Relaxed structures from a DFT study of these cases:
- an O vacancy with added H near the interface of amorphous Al2O3 on amorphous SiO2
- an O vacancy near the interface of amorphous Al2O3 on amorphous SiO2

They can include metastable forms and reference structures, such as a clean host or a free molecule. Learned potentials proposed many of the starting structures, and made any amorphous part.

A periodic cell (Al52HO147Si35, charge +3), relaxed in r2SCAN:
235
Lattice="11 0 0 0 11 0 0 0 24.3453" pbc="T T T"
Al 2.407 8.381 0.017
Al 5.384 1.019 0.129
Al 2.535 2.922 0.126
O 2.914 6.358 0.187
Si 7.138 7.421 0.207
O 1.081 1.974 0.375
Si 8.947 5.184 0.397
O 4.205 8.724 0.364
O 4.103 2.173 0.518
Al 6.058 4.817 0.566
O 2.349 10.292 0.58
Al 0.857 0.235 0.723
Al 10.56 2.84 0.835
O 7.711 4.358 1.148
O 9.505 1.56 1.199
O 6.112 6.548 1.183
Al 9.866 7.792 1.159
O 8.104 8.332 1.2
Al 3.819 10.061 1.549
O 5.147 0.207 1.749
O 9.56 6.077 1.655
O 1.897 7.989 1.691
O 2.697 3.751 1.765
Al 2.439 6.318 1.913
O 5.497 4.129 2.089
Al 4.225 2.967 2.163
O 10.969 3.583 2.407
Al 8.53 1.267 2.546
O 10.531 8.553 2.538
O 0.616 10.895 2.49
Al 7.437 9.101 2.767
Al 1.269 9.227 2.797
O 7.51 10.843 2.783
Al 5.502 6.771 2.9
Al 7.189 4.096 2.967
Al 10.374 5.191 2.964
O 1.263 5.57 3.009
O 5.856 8.452 3.013
O 7.122 2.274 3.126
O 3.064 9.922 3.135
Al 5.96 0.866 3.244
Al 1.577 3.709 3.17
O 3.758 6.433 3.177
O 4.446 2.014 3.644
O 8.813 4.383 3.697
Al 0.335 0.913 3.887
O 1.693 2.017 3.872
O 9.599 1.338 3.978
O 6.425 5.608 3.981
O 8.419 8.41 4.049
Al 10.216 8.026 4.245
O 10.181 6.294 4.33
O 2.803 4.082 4.474
O 0.962 8.617 4.465
Al 3.858 10.353 4.61
Al 3.073 5.776 4.719
O 5.554 10.859 4.704
Al 3.167 2.352 4.965
Al 9.145 5.18 5.3
Al 9.43 2.313 5.427
O 10.953 3.14 5.511
O 3.557 8.848 5.531
O 0.245 10.942 5.46
O 3.017 0.571 5.611
Al 7.906 8.251 5.725
Al 6.254 5.919 5.764
O 4.397 5.776 5.909
Al 1.875 8.388 5.885
O 2.007 6.639 6.044
O 8.409 3.624 6.067
O 8.105 6.419 6.137
O 6.159 7.715 6.083
Al 6.46 0.025 6.247
O 9.837 8.383 6.152
O 7.938 10.031 6.168
Al 9.701 10.401 6.421
Al 1.597 0.199 6.555
O 3.474 2.987 6.747
O 10.342 5.418 6.69
Al 4.748 8.469 6.716
O 9.441 1.191 6.797
O 6.5 1.631 6.77
O 6.118 4.572 7.04
Al 10.952 3.856 7.056
Al 7.157 3.137 7.167
Al 4.346 4.514 7.253
O 1.72 9.553 7.315
O 5.523 9.919 7.288
Al 9.679 6.878 7.425
Al 1.734 5.959 7.65
O 1.282 1.426 7.775
O 1.475 4.255 7.811
O 10.22 10.423 8.171
Al 10.503 1.259 8.34
Al 2.438 2.802 8.264
O 0.397 6.982 8.322
O 3.802 8.362 8.347
O 10.154 3.048 8.434
O 3.39 5.85 8.433
O 8.778 8.083 8.537
H 3.753 7.376 8.583
O 8.776 5.664 8.82
Al 5.973 9.611 8.946
O 7.456 3.276 8.978
O 4.33 3.657 9.022
Al 2.343 9.348 8.972
Al 9.058 9.667 9.221
O 7.475 10.424 9.315
Al 9.065 4.018 9.405
Al 7.773 6.965 9.44
O 5.176 0.07 9.607
O 6.207 7.924 9.579
Al 5.957 3.643 9.821
O 1.931 2.764 10.015
Al 0.327 7.009 10.043
O 2.565 10.793 9.972
Al 3.875 5.157 10.107
O 10.859 0.967 10.213
O 1.736 8.238 10.288
O 5.675 5.287 10.412
Al 6.748 0.633 10.521
O 1.615 5.813 10.557
O 9.589 9.805 10.848
Al 4.1 0.099 10.947
Al 1.542 1.24 10.875
O 9.972 4.148 10.932
O 8.33 1.158 11.046
O 5.899 2.343 11.05
O 3.967 6.891 10.962
O 7.696 6.736 11.175
Al 5.838 6.997 11.237
O 10.177 7.263 11.216
Si 9.697 0.337 11.279
Si 2.428 7.12 11.319
Al 1.39 3.947 11.431
O 3.268 4.244 11.674
O 5.67 10.885 11.906
O 7.649 3.883 12.031
O 3.015 0.83 12.095
Si 8.953 7.034 12.222
O 0.927 2.322 12.257
Si 9.211 4.227 12.389
Si 6.449 2.954 12.538
O 5.902 7.867 12.75
O 10.258 0.525 12.776
O 2.011 7.252 12.828
O 0.89 4.829 12.857
O 9.197 5.682 13.06
O 5.35 3.936 13.199
O 8.49 8.203 13.199
Si 3.737 4.05 13.28
Si 10.768 1.942 13.403
O 9.652 3.082 13.393
Si 6.021 0.23 13.498
O 6.773 1.675 13.457
Si 3.188 1.063 13.752
Si 1.635 5.912 13.766
Si 6.99 8.417 13.835
O 3.182 2.667 13.913
O 3.123 5.281 14.121
O 6.886 10.039 14.06
O 4.592 0.42 14.197
O 2.047 0.225 14.472
O 0.13 1.768 14.94
O 0.699 6.456 14.905
O 6.902 7.744 15.273
Si 1.026 0.641 15.693
O 0.18 10.407 16.214
Si 10.948 6.547 16.337
O 9.771 5.444 16.47
O 10.307 8.02 16.505
O 1.888 1.32 16.837
Si 6.803 7.844 16.9
O 5.346 7.259 17.258
O 7.038 9.421 17.329
Si 10.633 9.366 17.342
O 1.102 6.294 17.412
O 8.098 1.186 17.641
O 7.771 6.732 17.553
O 1.705 3.738 17.684
Si 8.792 5.506 17.783
O 3.146 8.294 17.916
O 8.139 4.008 17.958
O 9.38 9.98 18.118
Si 7.899 10.595 18.134
Si 1.875 2.22 18.174
Si 1.839 5.21 18.34
Si 4.173 7.103 18.326
O 3.391 5.672 18.356
O 0.683 9.034 18.497
Si 7.96 2.525 18.628
O 3.289 2.015 18.928
O 9.711 6.032 19.014
Si 2.19 8.997 19.009
O 0.726 1.677 19.203
O 2.668 10.5 19.243
O 6.477 2.297 19.272
O 7.226 10.775 19.607
O 1.065 5.139 19.765
O 9.015 2.451 19.884
O 4.714 7.312 19.855
Si 3.311 0.772 19.976
Si 6.3 0.977 20.218
O 4.805 0.423 20.346
Si 10.633 5.705 20.308
O 2.315 8.11 20.359
Si 0.755 1.379 20.819
O 9.673 4.716 21.145
Si 3.657 7.543 21.066
O 2.326 1.164 21.225
O 10.877 0.123 21.308
Si 9.573 3.136 21.259
O 10.997 6.843 21.353
O 0.086 2.635 21.571
O 6.627 1.404 21.716
O 3.399 6.206 21.919
O 4.258 8.664 22.065
O 9.886 8.946 22.152
O 8.63 2.796 22.526
Si 0.011 7.857 22.585
Si 10.05 10.488 22.56
O 8.604 0.164 22.791
Si 7.726 1.507 22.874
O 1.508 8.365 22.92
O 2.513 4.082 23.244
Si 3.462 5.369 23.288
Si 5.056 9.164 23.336
O 5.142 10.734 23.391
O 6.457 8.354 23.473
O 4.986 4.908 23.615
O 8.008 6.222 23.864
O 10.503 7.287 24.021
O 10.789 10.495 23.987
O 10.076 4.218 24.232
O 6.917 1.748 24.259

A periodic cell (Al52HO147Si35, charge +3), relaxed in r2SCAN:
235
Lattice="11 0 0 0 11 0 0 0 24.3453" pbc="T T T"
Al 2.373 8.288 0.037
Al 5.261 1.013 0.147
Al 2.454 2.947 0.184
O 2.859 6.31 0.189
Si 7.066 7.392 0.189
O 1.043 1.933 0.384
Si 8.876 5.147 0.361
O 4.181 8.642 0.4
O 4.005 2.184 0.584
Al 6.008 4.789 0.556
O 2.349 10.212 0.582
Al 0.887 0.181 0.715
Al 10.498 2.812 0.762
O 9.364 1.592 1.063
O 7.656 4.334 1.161
O 6.036 6.523 1.162
Al 9.79 7.772 1.165
O 8.024 8.293 1.198
O 9.51 6.029 1.611
Al 3.806 9.974 1.583
O 1.844 7.895 1.707
O 5.073 0.188 1.758
O 2.597 3.823 1.811
Al 2.376 6.198 1.938
O 5.436 4.13 2.096
Al 4.125 3.015 2.207
O 10.905 3.568 2.326
Al 8.47 1.243 2.439
O 10.474 8.562 2.519
O 0.626 10.837 2.46
Al 7.344 9.104 2.736
O 7.441 10.842 2.712
Al 1.242 9.155 2.799
Al 10.329 5.161 2.936
Al 5.439 6.757 2.882
Al 7.112 4.08 2.961
O 5.756 8.454 2.966
O 7.088 2.257 3.118
O 1.16 5.547 3.073
Al 5.906 0.868 3.227
O 3.708 6.376 3.189
O 3.031 9.855 3.16
Al 1.431 3.69 3.288
O 4.416 2.025 3.642
Al 0.332 0.86 3.826
O 9.622 1.349 3.808
O 8.762 4.211 3.766
O 1.673 1.972 3.861
O 6.43 5.635 3.958
O 8.328 8.498 4.042
O 9.944 6.36 4.155
Al 10.127 8.079 4.226
O 2.764 4.046 4.485
O 0.917 8.562 4.471
Al 3.827 10.338 4.622
O 5.51 10.892 4.7
Al 3.076 5.731 4.764
Al 3.158 2.329 4.953
Al 9.377 2.646 4.991
O 10.949 3.472 5.123
Al 9.021 5.362 5.258
O 0.25 10.913 5.391
O 2.98 0.566 5.615
O 3.498 8.903 5.618
Al 7.804 8.337 5.725
Al 6.199 5.995 5.772
O 4.413 5.651 5.894
Al 1.828 8.383 5.914
O 7.982 6.529 6.094
O 2.064 6.659 6.059
O 6.034 7.807 6.101
O 9.789 8.456 6.085
O 7.881 10.137 6.09
Al 6.421 0.138 6.244
O 8.584 3.805 6.152
Al 9.604 10.599 6.199
O 9.479 1.434 6.421
Al 1.564 0.133 6.543
O 10.32 5.666 6.529
O 6.572 1.763 6.693
O 3.498 2.947 6.748
Al 10.808 4.046 6.754
Al 4.692 8.625 6.839
O 6.222 4.623 7.019
Al 7.288 3.225 7.156
Al 4.46 4.43 7.293
O 5.543 10.08 7.325
Al 9.769 7.053 7.397
O 1.688 9.557 7.421
O 1.377 4.316 7.479
O 1.193 1.394 7.717
Al 1.838 5.97 7.664
Al 10.326 1.409 8.048
Al 2.226 2.873 7.983
O 9.953 10.634 7.955
O 10.227 3.184 8.223
O 0.486 7.044 8.316
O 3.417 5.615 8.424
O 8.735 8.152 8.428
O 3.993 8.677 8.531
O 8.963 5.77 8.836
O 7.679 3.313 8.959
O 4.682 3.624 9
Al 5.702 9.509 9.018
Al 8.861 9.782 9.006
Al 2.483 9.402 9.058
Al 9.253 4.112 9.329
O 7.26 10.418 9.346
Al 7.873 7.006 9.448
O 6.296 7.866 9.625
O 1.909 2.908 9.736
Al 6.212 3.624 9.851
O 10.59 1.13 9.962
Al 4.111 5.068 10.027
Al 0.415 7.1 10.044
O 4.977 10.816 9.979
Al 1.304 1.358 10.349
O 2.42 10.916 10.252
O 1.879 8.247 10.368
O 5.876 5.242 10.485
O 1.638 5.807 10.52
O 9.665 9.758 10.536
Al 6.618 0.51 10.666
O 10.193 4.093 10.853
O 4.082 6.758 10.957
Si 9.676 0.239 11.11
O 6.069 2.314 11.065
Al 1.482 3.973 11.247
O 7.849 6.706 11.188
Al 5.957 6.961 11.222
O 8.23 0.89 11.255
Si 2.547 7.013 11.291
O 10.334 7.277 11.295
Al 3.95 10.957 11.349
O 3.367 4.122 11.571
O 1.196 2.18 11.951
O 7.883 3.798 12.01
O 5.556 0.096 12.217
Si 9.096 6.941 12.243
Si 9.462 4.119 12.338
O 10.541 0.349 12.468
Si 6.642 2.934 12.532
O 6.027 7.955 12.669
O 0.978 4.657 12.781
O 2.17 7.062 12.829
O 9.395 5.561 13.034
O 3.079 10.909 12.961
Si 0.068 1.75 13.1
O 5.491 3.918 13.121
H 2.219 10.472 13.063
O 9.945 2.88 13.231
Si 3.872 3.868 13.154
O 8.628 8.055 13.282
O 6.984 1.763 13.58
Si 6.278 0.31 13.694
O 3.502 2.35 13.682
Si 1.726 5.715 13.724
Si 7.118 8.424 13.785
O 7.209 10.062 13.945
O 3.166 4.978 14.09
Si 3.573 0.89 14.367
O 0.654 1.42 14.518
O 5.051 0.426 14.73
O 0.781 6.261 14.864
O 6.83 7.797 15.218
O 2.656 0.404 15.55
Si 1.067 0.643 15.874
O 0.315 10.263 16.09
Si 10.989 6.491 16.265
O 10.314 7.962 16.364
O 9.824 5.383 16.461
Si 6.819 7.878 16.846
O 0.893 1.599 17.101
Si 10.657 9.288 17.236
O 7.091 9.453 17.243
O 5.367 7.363 17.302
O 1.13 6.395 17.376
O 7.787 6.723 17.425
O 8.143 1.218 17.633
O 1.765 3.888 17.722
Si 8.803 5.508 17.742
O 8.149 4.017 17.968
O 3.22 8.5 18.019
O 9.428 10.003 17.97
Si 7.94 10.614 18.069
Si 1.605 2.404 18.295
Si 1.864 5.362 18.359
O 3.404 5.84 18.384
Si 4.208 7.257 18.385
O 0.655 8.93 18.429
Si 7.967 2.536 18.647
O 3.073 1.871 18.711
O 9.687 6.08 18.974
Si 2.108 9.009 19.081
O 6.467 2.285 19.245
O 0.622 2.133 19.539
O 2.35 10.527 19.502
O 7.209 10.754 19.52
O 1.065 5.281 19.767
Si 3.192 0.817 19.947
O 8.973 2.452 19.937
O 4.731 7.393 19.925
O 4.718 0.426 20.127
Si 6.244 0.93 20.133
Si 10.597 5.772 20.283
O 2.256 8.023 20.357
Si 0.767 1.567 21.058
O 9.684 4.731 21.093
Si 3.609 7.522 21.096
O 2.394 1.421 21.26
Si 9.453 3.183 21.325
O 10.866 6.931 21.325
O 0.071 0.164 21.428
O 6.522 1.245 21.669
O 10.871 2.61 21.915
O 3.374 6.16 21.914
O 4.131 8.651 22.126
O 9.849 9.06 22.127
O 8.3 2.982 22.443
Si 10.912 7.914 22.583
Si 10.075 10.58 22.586
O 8.688 0.386 22.719
Si 7.601 1.567 22.816
O 1.43 8.32 22.96
O 2.435 4.054 23.251
Si 3.407 5.326 23.288
Si 4.984 9.137 23.368
O 5.031 10.708 23.425
O 6.401 8.342 23.453
O 4.921 4.843 23.615
O 7.904 6.169 23.843
O 10.339 7.322 23.979
O 10.73 10.482 24.05
O 6.776 1.754 24.199
O 9.992 4.189 24.158

A periodic cell (Al52HO147Si35, charge +1), relaxed in r2SCAN:
235
Lattice="11 0 0 0 11 0 0 0 24.3453" pbc="T T T"
Al 2.383 8.413 0.027
Al 5.351 1.009 0.123
Al 2.496 2.915 0.13
O 2.875 6.348 0.188
Si 7.124 7.422 0.234
O 4.187 8.715 0.341
O 1.042 1.958 0.358
Si 8.9 5.162 0.407
O 4.072 2.169 0.502
Al 6 4.82 0.578
O 2.369 10.3 0.58
Al 0.865 0.221 0.741
Al 10.517 2.819 0.836
O 7.653 4.354 1.137
O 9.442 1.545 1.167
O 6.067 6.55 1.169
Al 9.849 7.768 1.207
O 8.089 8.318 1.232
O 9.54 6.049 1.647
Al 3.824 10.022 1.59
O 5.132 0.196 1.727
O 1.859 8.002 1.679
O 2.631 3.714 1.758
Al 2.38 6.321 1.921
O 5.434 4.118 2.074
Al 4.166 2.96 2.171
O 10.913 3.553 2.396
O 0.608 10.87 2.491
Al 8.499 1.277 2.551
O 10.507 8.538 2.58
Al 7.409 9.103 2.809
Al 1.247 9.198 2.849
O 7.489 10.845 2.771
Al 5.435 6.783 2.904
Al 7.129 4.116 2.993
Al 10.315 5.156 2.99
O 1.19 5.548 2.958
O 5.802 8.471 2.95
O 7.079 2.279 3.098
Al 5.921 0.868 3.246
Al 1.513 3.692 3.186
O 3.688 6.442 3.168
O 3.055 9.883 3.16
O 4.407 1.994 3.622
O 8.756 4.383 3.697
Al 0.306 0.882 3.9
O 1.643 2.003 3.892
O 6.364 5.62 3.928
O 9.589 1.37 3.956
O 8.383 8.406 4.08
O 10.155 6.278 4.327
Al 10.186 8.007 4.308
O 2.765 4.071 4.425
O 0.961 8.562 4.491
Al 3.852 10.297 4.661
O 5.539 10.842 4.673
Al 3.028 5.759 4.752
Al 3.148 2.341 4.976
Al 9.12 5.201 5.345
Al 9.399 2.393 5.389
O 10.865 3.336 5.409
O 0.225 10.907 5.44
O 2.983 0.537 5.593
O 3.541 8.808 5.586
O 4.393 5.714 5.819
Al 6.211 5.943 5.753
Al 7.871 8.224 5.78
Al 1.858 8.333 5.935
O 7.994 6.402 6.019
O 8.364 3.658 6.071
O 1.986 6.593 6.103
O 6.092 7.739 6.143
O 7.953 10.043 6.123
Al 6.48 0.039 6.219
O 9.836 8.357 6.178
Al 9.677 10.444 6.426
Al 1.575 0.162 6.562
O 6.529 1.668 6.646
O 9.479 1.251 6.725
O 3.51 2.96 6.681
O 10.291 5.494 6.733
Al 4.704 8.521 6.854
Al 10.972 3.939 7.021
O 6.09 4.603 7.034
Al 7.102 3.172 7.161
Al 4.326 4.543 7.253
O 1.652 9.515 7.315
O 5.559 10.004 7.253
Al 9.838 6.957 7.577
O 1.254 1.445 7.711
O 1.539 4.237 7.693
Al 1.841 5.952 7.808
Al 2.503 2.8 8.248
O 10.09 10.499 8.183
Al 10.485 1.322 8.32
O 3.539 5.872 8.338
O 10.122 3.117 8.375
O 0.475 6.979 8.45
O 8.773 8.137 8.516
O 3.953 8.721 8.489
O 8.716 5.699 8.773
O 7.347 3.294 8.977
O 4.224 3.597 8.973
Al 2.373 9.36 8.963
Al 5.652 9.581 8.973
Al 8.902 9.735 9.219
Al 8.972 4.048 9.337
Al 7.763 7.013 9.375
O 7.259 10.36 9.351
O 6.198 7.877 9.571
Al 5.794 3.594 9.827
O 4.961 10.986 9.817
O 1.913 2.7 9.952
O 2.338 10.794 9.991
Al 3.675 5.335 10.124
O 10.761 1.055 10.193
O 1.759 5.444 10.167
Al 0.693 6.87 10.229
O 1.887 8.204 10.291
O 5.575 5.242 10.41
Al 6.573 0.554 10.583
Al 1.528 1.214 10.815
O 9.493 9.857 10.838
O 9.772 4.151 10.894
O 8.194 1.152 11.019
O 5.85 2.342 11.115
O 7.721 6.803 11.147
O 4.039 6.945 11.145
Al 5.845 6.899 11.092
Si 9.601 0.404 11.229
O 10.306 7.231 11.164
Al 3.885 10.582 11.163
Al 1.499 3.957 11.275
Si 2.998 8.179 11.585
O 3.312 4.144 11.674
O 5.723 10.751 12.027
O 3.01 0.787 12.132
Si 9.049 7.055 12.12
O 0.938 2.374 12.209
O 7.567 3.932 12.202
Si 9.143 4.265 12.379
Si 6.399 2.928 12.585
O 0.932 5.037 12.579
O 10.178 0.617 12.729
O 2.122 7.48 12.784
O 6.002 7.693 12.932
O 9.192 5.741 13.033
O 8.574 8.258 13.114
Si 10.776 2.008 13.327
O 5.305 3.871 13.321
Si 3.695 4.014 13.265
O 9.716 3.197 13.41
Si 6.037 0.216 13.55
O 6.79 1.654 13.511
Si 1.691 6.067 13.535
H 5.247 7.424 13.479
Si 3.196 1.054 13.747
Si 7.216 8.458 13.937
O 3.117 2.656 13.965
O 3.109 5.335 14.014
O 6.899 10.019 14.198
O 4.608 0.435 14.256
O 2.091 0.185 14.52
O 0.723 6.482 14.744
O 0.15 1.77 14.868
O 7.102 7.692 15.32
Si 1.014 0.65 15.644
Si 0.018 6.541 16.187
O 0.144 10.421 16.171
O 9.835 5.446 16.407
O 10.346 8.002 16.426
O 1.81 1.313 16.851
Si 6.913 7.811 16.944
O 5.433 7.253 17.246
O 1.174 6.291 17.274
Si 10.682 9.336 17.28
O 7.121 9.39 17.348
O 8.216 1.146 17.637
O 7.842 6.684 17.609
O 1.712 3.751 17.665
Si 8.91 5.48 17.752
O 8.271 3.974 17.936
O 3.259 8.327 17.908
O 9.454 9.909 18.139
Si 7.994 10.565 18.141
Si 1.866 2.234 18.158
Si 1.887 5.242 18.256
O 3.449 5.679 18.26
Si 4.243 7.098 18.306
O 0.768 8.98 18.395
Si 8.058 2.496 18.606
O 3.3 2.02 18.878
O 9.826 6.022 18.973
Si 2.248 8.997 18.974
O 0.745 1.732 19.235
O 6.555 2.278 19.207
O 2.654 10.515 19.234
O 7.292 10.761 19.595
O 1.173 5.231 19.718
Si 3.34 0.785 19.932
O 9.074 2.416 19.887
O 4.746 7.254 19.851
O 4.846 0.413 20.231
Si 6.345 0.968 20.165
Si 10.724 5.718 20.289
O 2.358 8.105 20.32
Si 0.802 1.378 20.837
O 9.773 4.69 21.084
Si 3.679 7.52 21.058
O 2.389 1.19 21.204
O 10.959 0.086 21.286
Si 9.607 3.124 21.262
O 0.017 6.841 21.372
O 0.094 2.586 21.635
O 6.631 1.392 21.666
O 3.377 6.199 21.916
O 4.304 8.644 22.032
O 9.899 8.957 22.131
O 8.583 2.843 22.475
Si 10.087 10.498 22.54
Si 0.017 7.873 22.602
O 8.657 0.222 22.72
Si 7.718 1.524 22.839
O 1.524 8.378 22.899
O 2.486 4.072 23.236
Si 3.428 5.366 23.297
Si 5.054 9.161 23.334
O 5.13 10.734 23.354
O 6.464 8.371 23.493
O 4.958 4.909 23.597
O 8.004 6.237 23.871
O 10.511 7.345 24.046
O 10.813 10.505 23.966
O 6.883 1.738 24.202
O 10.019 4.192 24.218

A periodic cell (Al52HO147Si35, charge +1), relaxed in r2SCAN:
235
Lattice="11 0 0 0 11 0 0 0 24.3453" pbc="T T T"
Al 2.37 8.421 0
Al 5.33 1.005 0.112
Al 2.487 2.917 0.109
O 2.855 6.347 0.146
Si 7.122 7.426 0.207
O 4.178 8.701 0.333
O 1.037 1.958 0.35
Si 8.9 5.167 0.381
O 4.054 2.167 0.493
Al 6 4.815 0.552
O 2.372 10.298 0.576
Al 0.87 0.221 0.733
Al 10.509 2.824 0.807
O 9.421 1.564 1.139
O 7.654 4.361 1.122
O 6.061 6.55 1.132
Al 9.846 7.77 1.184
O 8.084 8.317 1.214
O 9.536 6.048 1.629
Al 3.828 10.006 1.587
O 5.121 0.199 1.724
O 2.625 3.733 1.735
O 1.841 8 1.653
Al 2.366 6.316 1.873
O 5.434 4.115 2.052
Al 4.157 2.966 2.152
O 10.911 3.576 2.362
Al 8.487 1.284 2.523
O 0.604 10.874 2.48
O 10.495 8.543 2.561
Al 7.401 9.112 2.786
Al 1.238 9.201 2.826
O 7.477 10.855 2.757
Al 5.429 6.794 2.853
O 5.79 8.483 2.915
Al 7.125 4.124 2.969
Al 10.309 5.165 2.977
O 1.202 5.564 2.969
O 7.073 2.287 3.095
O 3.686 6.448 3.1
Al 5.912 0.874 3.24
Al 1.503 3.694 3.161
O 3.051 9.88 3.159
O 4.392 2.004 3.61
O 8.758 4.363 3.699
Al 0.3 0.883 3.887
O 9.59 1.386 3.917
O 1.631 2.008 3.867
O 6.372 5.646 3.88
O 8.367 8.441 4.076
O 10.126 6.303 4.293
Al 10.168 8.032 4.294
O 2.746 4.072 4.406
O 0.938 8.612 4.48
Al 2.99 5.778 4.66
Al 3.832 10.326 4.661
O 5.521 10.866 4.682
Al 3.129 2.353 4.954
Al 9.367 2.456 5.314
Al 9.096 5.247 5.329
O 10.86 3.363 5.384
O 0.222 10.929 5.442
O 2.958 0.566 5.599
O 3.518 8.858 5.617
O 4.369 5.708 5.717
Al 6.183 5.982 5.703
Al 7.845 8.245 5.779
Al 1.832 8.395 5.929
O 7.958 6.431 5.977
O 1.947 6.64 5.997
O 8.359 3.704 6.076
O 6.051 7.767 6.149
O 7.911 10.058 6.123
Al 6.45 0.073 6.24
O 9.828 8.387 6.164
Al 9.644 10.453 6.367
Al 1.553 0.188 6.583
O 9.422 1.277 6.632
O 6.497 1.712 6.649
O 3.486 2.988 6.673
O 10.305 5.552 6.695
Al 4.682 8.567 6.887
Al 10.939 3.976 6.992
O 6.072 4.649 6.987
Al 7.078 3.219 7.156
Al 4.317 4.579 7.17
O 5.532 10.049 7.292
O 1.65 9.553 7.373
Al 9.842 6.961 7.624
O 1.209 1.466 7.739
O 1.507 4.289 7.684
Al 1.812 6.002 7.655
O 10.024 10.532 8.117
Al 10.364 1.356 8.213
Al 2.487 2.875 8.223
O 3.522 6.012 8.163
O 10.067 3.148 8.311
O 0.519 6.925 8.499
O 8.749 8.15 8.487
O 3.942 8.769 8.538
O 8.729 5.728 8.726
O 7.299 3.354 8.98
O 4.209 3.75 8.956
Al 5.629 9.6 9.024
Al 2.376 9.415 9.054
Al 8.83 9.762 9.149
Al 8.943 4.078 9.316
O 7.215 10.449 9.337
Al 7.771 7.024 9.402
O 6.244 7.925 9.621
O 1.923 2.723 9.914
Al 5.764 3.659 9.882
Al 3.804 5.637 9.902
O 4.899 10.965 9.922
O 10.562 1.093 10.085
O 2.283 10.846 10.183
O 2.022 5.426 10.31
Al 0.824 6.805 10.285
O 5.558 5.322 10.443
O 1.913 8.233 10.352
Al 6.516 0.567 10.647
Al 1.262 1.252 10.575
O 9.447 9.821 10.757
O 9.742 4.092 10.853
O 8.122 1.122 11.124
O 7.823 6.719 11.132
O 4.093 7.078 11.068
Si 9.511 0.345 11.21
O 5.825 2.379 11.157
O 10.41 7.137 11.177
Al 5.928 7.014 11.255
Al 1.701 3.88 11.353
Al 3.92 10.6 11.356
Si 3.026 8.194 11.676
H 3.383 1.977 12.139
O 0.983 2.201 12.123
O 3.303 3.511 12.061
Si 9.139 6.97 12.133
O 5.722 10.771 12.119
O 7.578 3.907 12.237
Si 9.171 4.181 12.359
O 3.388 0.979 12.46
O 1.003 4.923 12.593
O 10.213 0.487 12.655
Si 6.415 2.916 12.653
O 2.175 7.368 12.801
O 6.098 7.85 12.793
O 9.294 5.635 13.026
O 8.714 8.145 13.149
Si 10.822 1.868 13.254
O 9.773 3.063 13.329
O 5.368 3.835 13.485
Si 6.198 0.144 13.635
O 6.827 1.64 13.556
Si 3.754 3.849 13.593
Si 1.717 5.974 13.568
Si 7.238 8.379 13.813
O 3.089 5.218 14.125
O 7.174 9.994 14.129
Si 3.463 0.968 14.172
O 4.852 0.257 14.542
O 3.344 2.541 14.509
O 2.284 0.045 14.72
O 0.698 6.417 14.721
O 0.273 1.625 14.763
O 7.116 7.673 15.252
Si 1.055 0.554 15.675
O 0.151 10.338 16.15
Si 10.992 6.494 16.166
O 9.825 5.388 16.399
O 10.315 7.948 16.418
Si 6.906 7.793 16.849
O 1.709 1.294 16.914
O 1.164 6.276 17.243
O 5.419 7.27 17.204
Si 10.659 9.275 17.272
O 7.119 9.371 17.296
O 8.204 1.125 17.629
O 7.811 6.657 17.557
O 1.734 3.754 17.669
Si 8.874 5.459 17.727
O 8.24 3.95 17.933
O 3.262 8.373 17.914
O 9.445 9.889 18.12
Si 7.975 10.532 18.105
Si 1.839 2.245 18.191
Si 1.888 5.255 18.242
O 3.44 5.716 18.251
Si 4.249 7.131 18.276
O 0.744 8.928 18.392
Si 8.036 2.471 18.6
O 3.283 1.995 18.88
O 9.79 6.01 18.95
Si 2.22 8.989 18.981
O 6.534 2.24 19.204
O 0.726 1.797 19.296
O 2.564 10.517 19.292
O 7.265 10.718 19.561
O 1.159 5.25 19.698
O 4.757 7.274 19.826
O 9.051 2.401 19.886
Si 3.312 0.774 19.951
Si 6.323 0.918 20.144
O 4.818 0.371 20.216
Si 10.702 5.725 20.258
O 2.349 8.078 20.312
Si 0.794 1.391 20.881
Si 3.685 7.508 21.03
O 9.782 4.681 21.067
O 2.389 1.227 21.234
O 0 0.06 21.309
Si 9.569 3.124 21.258
O 10.974 6.862 21.337
O 6.612 1.323 21.653
O 0.026 2.55 21.701
O 3.387 6.178 21.879
O 4.284 8.627 22.03
O 9.864 8.967 22.148
O 8.495 2.893 22.443
Si 10.091 10.505 22.55
Si 10.99 7.873 22.581
O 8.69 0.28 22.718
Si 7.692 1.538 22.818
O 1.495 8.384 22.883
O 2.473 4.066 23.21
Si 3.42 5.357 23.265
Si 5.039 9.154 23.322
O 5.095 10.727 23.352
O 6.461 8.383 23.475
O 4.944 4.894 23.583
O 7.999 6.238 23.846
O 10.497 7.322 24.024
O 10.801 10.488 23.988
O 6.857 1.74 24.184
O 10.013 4.194 24.186
